Simulation summary

According to r2SCAN, the (100) surface plane of YTeO3F (space group P21/m, monoclinic) has an E_surf of 0.47 J m-2.
At the r2SCAN level, the (101) surface plane of Au4Pd3Ca2 (space group Fmmm, orthorhombic) shows a WF of 3.98 eV.
According to r2SCAN+rVV10, Co2Nb4Te13 (space group C2/m) has an exfoliation energy per unit area of 21.8 meV/Å² and an exfoliation energy per unit area without the van der Waals term of 5.04 meV/Å².
At the the study of a defect (r2SCAN, along one configuration coordinate) level, a Cu-for-Sn substitution in SnMg2GeP4 (space group I-4, tetragonal) shows a FWHM of the defect emission band at 300 K of 0.23 eV and a HR factor of the defect of 5.5.
At the r2SCAN level, Sc3CoSb2 (space group Pnma) shows a bulk elastic modulus of 82 GPa.
According to r2SCAN, Li2In2GeSe6 (space group Cc) has an E_form of -0.84 eV per atom.
According to r2SCAN+rVV10, the (001) surface of MgIn2GeN4 (space group I-42m) (remark: may be polar) has an E_surf of 2.54 J m-2.
According to the study of a defect (r2SCAN, against HSE06's band edges), interstitial S in IrN2 (space group P21/c) has an energy of formation of the defect with the Fermi energy at the gap centre, in the growth limit that favours it of 9.72 eV and a formation energy of the interstitial with the Fermi level at midgap, referenced to the pure element of 8.88 eV.